Simulation summary

| compound | space group | case | functional | remark | result |
|---|---|---|---|---|---|
| ordered InTe0.25S0.75 | Pm | - | DFT (r2SCAN) | doubtful: the cell and its end members may not have kept one structure | energy of mixing from InS and InTe in the Pnnm structure 23.59 meV/atom |
| ordered Ge0.4Si0.6C | - | 2D slab | DFT (r2SCAN) | - | lattice constant a 2.902 Å; lattice constant b 2.966 Å; height between the outermost atoms 10.65 Å |
| MgO2 | Pa-3 | Pb substituting for Mg, 1 in 16 | DFT (r2SCAN) | - | lattice constant a 4.900 Å; mean distance from the doped site to its 6 nearest neighbours 2.433 Å; change in volume per atom 4.120 % |
| ordered Mg0.5Hg0.25Zn0.25S | I-42m | - | r²SCAN+D3(BJ)-ATM+SOC | - | hole mass (harmonic mean over directions) 0.506 m_e |